Within ωB97M-V//ωB97X-D3(BJ), gaseous CrCl3⁺ (triplet, cation of: chromium trichloride) (remark: the singlet is spin-contaminated, so the true gap is probably about twice this) is found to have a singlet–triplet splitting ΔEST (singlet minus triplet, no ZPE) of 0.44 eV.
Within ωB97M-V//ωB97X-D3(BJ), gaseous LuI2⁺ (cation of: lutetium diiodide) is found to have a ground-state spin multiplicity (2S + 1) of 1.
An ordered monolayer of the silanetriol C18H40O3Si (O-H* + R-Si(OH)3 → O-Si(OH)2R* + H2O, R = octadecyl) on β-Si3N4(0001) with 6.0 OH and 6.0 NH per nm² (2 molecules per nm², 1 per cell) was studied in optB88-vdW on rev-vdW-DF2 geometries (remark: not checked against measurements; the silanes aren't cross-linked), where its reaction energy per molecule relative to the uncoated surface and gas-phase molecules (negative = favorable) equals -2.74 eV.
Within r2SCAN+rVV10, a 90° (011) domain wall with head-to-tail polarization in ferroelectric Pca2_1 Zr0.75Hf0.25O2 (a twin that exchanges b and c, by the operation (-a,c,b), cations ordered with one Hf in each 12-atom cell) (remark: not checked against measurements) is found to have a DW energy of 546.6 mJ/m², an Em of the whole wall for one step, with O retained in its cation tetrahedron of 145.2 mJ/m², a field needed for barrier-free propagation of the wall as a whole at T = 0 K (oxygen stays in the same cation tetrahedron) of 9.1 MV/cm, a polarization discontinuity across the wall, O retained in its cation tetrahedron of 76.4 μC/cm2 and a wall-normal expansion of 7 pm.
Within r2SCAN+rVV10, a polar o-phase (Pca21) HfO2 (101) film with 16 layers of metal ions and vacuum on both sides (bulk polarization along c, pristine surfaces, named by the polarization of the unrelaxed slab) (remark: not checked against measurements; the film left that phase as it relaxed, and what it became depends on the search; the phase may yet survive in DFT; a lower form may have been missed) is found to have an effective coordination number in cation layer 1, counted from the positively polarized surface of 4.7, an effective coordination number in cation layer 2, counted from the positively polarized surface of 5.8, an effective coordination number in cation layer 3, counted from the positively polarized surface of 6.1, an effective coordination number in cation layer 4, counted from the positively polarized surface of 6.0, an effective coordination number in cation layer 5, counted from the positively polarized surface of 6.1 and an effective coordination number in cation layer 6, counted from the positively polarized surface of 6.3.
Within LAK on r2SCAN geometries, an O atom (bonded to 3 In and 1 Ga; to 2 In and 2 Ga without the defect; 3.56 Å from the defect) at interstitial H (charge -1; as a hydroxyl; nearest metals In at 2.5 Å, In at 2.7 Å, Ga at 2.9 Å, In at 3.0 Å and Ga at 3.0 Å) in low-density non-crystalline InGaZnO4 (mass density 5.53 g/cm³) (remark: such values missed their lab check; a learned potential made the glass; it may ionize in a larger cell; metals trap two of the electrons, and in HSE06 such forms are almost never as stable as charge +1) is found to have a C_Q (e²qQ/h) of ¹⁷O of 3.42 MHz.
Within PBE0-D3(BJ)//ωB97X-D3(BJ), the gas-phase ion-pair formation e⁻ + AlCl(NEt2) → AlCl⁻ + NEt2⁺ (rearranged) + e⁻ (remark: not checked against measurements) is found to have a thermodynamic threshold (T = 0 K) of 6.78 eV.
The reaction Ru(tmm)(CO)3 → Ru(tmm)(CO)2* + CO* (Ru(tmm)(CO)3 = tricarbonyl(trimethylenemethane)ruthenium) at a full inhibitor layer of butylphosphonic acid (bound by BuPO3H2 → PC4H10O3* + ½ H2; 5.9 per nm²), less one molecule per cell, on clean (110) surface of molybdenum (at a gas pressure of 10 Pa, in a 1.54 nm² simulation cell) was studied in transition-state theory on rev-vdW-DF2//r2SCAN+rVV10 (remark: not checked against measurements; a structure isn't fully relaxed; from a constrained structure, not a true saddle; the inhibitors move aside, over an unknown barrier; the reference layer relaxed to a lower form; with estimated vibrations), where its log10 of the surface reaction rate constant relative to the adsorbed state, k in s⁻¹, T = 250 °C equals -57.5.
Within DFT (LDA), anatase TiO2 with 2 N_O + 1 O vacancy per 8 f.u. (lowest-energy configuration found, zero stress) (remark: the same calculation in r2SCAN+rVV10 missed its lab check; these methods wrongly put other TiO2 phases below rutile) is found to have a ΔE_tot w.r.t. the rutile-type phase of -87.3 meV per formula unit.
Within r2SCAN-D4/SMD//B3LYP-D4, Si-H bond oxidation by aqueous HO2⁻ (SiGe cluster model Si(GeH3)2(SiH3)-H) (stepwise oxidative pathway, 1 M etchant, 3 added explicit waters) (remark: this method missed its lab check) is found to have a Δ‡G at 25 °C (greatest increase from the reactants or any preceding local minimum) of 48.1 kJ mol⁻¹ and a log10 of the pseudo-first-order Eyring rate constant per bond in s⁻¹ at 25 °C and 1 mol/L etchant of 4.4.
Within r2SCAN+rVV10, the reaction SnCl3* → SnCl2* + Cl* (decomposition of an adsorbed fragment; the group's Cl moves to a surface Si atom that is three or more bonds from its site, and its Sn atom bonds to a surface Si atom that is three or more bonds from its site) at the two atoms of one dimer (Si-SnCl3 and Si-Cl) on otherwise clean Si(001)-(2×1) surface (surface supercell of 2.36 nm²) (remark: this method missed its lab check on barriers; a higher saddle may lie on the way; the saddle covers only a later part of the step; the surface rearranged as it relaxed) is found to have a forward barrier from the beginning of the reaction path of 0.10 eV, a reverse activation energy of 0.01 eV and an energetic span of the reaction path (largest rise from any state to a later one) of 0.10 eV.
Within ωB97M-V//ωB97X-D3(BJ), the gas-phase reaction HN(CH3)2 + Si(OH)(OSiH3)3 → H2O + Si(OSiH3)3(N(CH3)2) (second reactant: a molecular model of a lone silanol; surface modeled: silica) (remark: not checked against measurements) is found to have a singlet TS enthalpy at 298 K with respect to the isolated reactants (step 2 of 2) of 73.1 kJ mol⁻¹.
A C atom (in a molecule with no bond to the surface; bonded to H and 2 C; one of 5 alike) of intact adsorbed SiPh(OMe)3 on α-cristobalite SiO2(101) with 4.9 single silanols per nm² (coverage 0.61 per nm²) was studied in r2SCAN ΔSCF on r2SCAN+rVV10 geometries (remark: not checked against measurements), where its core-level C 1s binding-energy shift (relative to C bonded to H and 2 C in gaseous SiPh(OMe)3, 1.39 and 1.39 Å from its heavy neighbours) equals 0.77 eV, its initial-state part of the C 1s shift (relative to C bonded to H and 2 C in gaseous SiPh(OMe)3, 1.39 and 1.39 Å from its heavy neighbours) equals 1.21 eV and its final-state (screening) part of the C 1s shift (relative to C bonded to H and 2 C in gaseous SiPh(OMe)3, 1.39 and 1.39 Å from its heavy neighbours) equals -0.44 eV.
Within B3LYP-D4/C-PCM, the intermediate in the aqueous cleavage of the Ge-Si bond of GeHF2-SiH3 (a cluster model of SiGe) by water (3 further explicit waters, in pure water, associative path; at this point: adduct) is found to have an internuclear distance of the scissile Ge–Si bond to the leaving group of 2.389 angstrom, a new-bond length d(Ge–O) of 1.856 angstrom and an angle between the newly formed bond and the leaving-group bond of 116 °.
Within CCSD(T)//ωB97X-D3(BJ), the gas-phase dissociative ionization e⁻ + MoO(NMe2) → MoO⁺ + NMe2 + 2 e⁻ (remark: not checked against measurements; some of this molecule's thresholds have a large triples correction; a ground state's spin is unsure) is found to have a thermodynamic threshold (T = 0 K) of 11.15 eV.
a van der Waals stack of two oppositely oriented PtSe2 monolayers in the AbC AcB arrangement (-4% in-plane biaxial strain, sites labeled bottom to top, uppercase for anions and lowercase for cations) was studied in optB86b-vdW (remark: not checked against measurements), where its valence band maximum with respect to the top-surface vacuum level equals -5.252 eV and its conduction band minimum relative to the top vacuum level equals -4.628 eV.